Computed values

## Ni₇Mo (Amm2, No. 38)
r2SCAN+rVV10 results
density of states within about 0.4 eV of the Fermi level: 1.368 states/eV per atom

## SnAg₂GeTe₄ (Fmm2, No. 42), Hᵢ× defect, supercell of 32 atoms
DFT-r2SCAN results
largest shift of a host atom: 0.642 Å

## Cd₂GeSe₄ (I-4, No. 82), Cd_Ge× defect, 35-atom supercell, referenced to the pure elements
DFT-r2SCAN results
formation energy: 1.74 eV

## Fe₂RuScC (P4/mmm, No. 123), Va_Ru× defect, 30-atom supercell, referenced to the pure elements
PET-OMat-S (machine-learned potential) results
formation energy: 0.99 eV